Simulation summary

| crystal | space group | theory | remark | E_FM − E_AFM for the lowest antiparallel configuration (RPA) [meV per magnetic atom] |
|---|---|---|---|---|
| CrAsO4 | Pnma | derived from the RPA on the spins' coupling (on r²SCAN+U's orbitals) | too small to rank the orders | 0.5 |
| MnC4N4H20Te2 | C2/c | derived from the RPA on the spins' coupling (on r²SCAN+U's orbitals) | too small to rank the orders | 1 |
| Li8Fe4O11 | P1 | derived from the RPA on the spins' coupling (on r²SCAN+U's orbitals) | - | 36 |
| Sr2FeO3Br | P4/nmm | derived from the RPA on the spins' coupling (on r²SCAN+U's orbitals) | - | 164 |